Q: What does r²SCAN+rVV10 give for a top Ga atom (originally bonded to 5 F) carrying 3 H (the surface has 3 F fewer) on fivefold site of GaF3(01-12) (surface unit cell of 2.01 nm²) (remark: a state may be metastable)?
A: The Bader charge of the Ga atom is 1.67 e, the total Bader charge of the ligands is -1.16 e, the outward displacement of the Ga atom is 0.38 Å, the length of the Ga atom's shortest bond to the surface is 1.94 Å and the number of the Ga atom's remaining bonds to the surface is 3.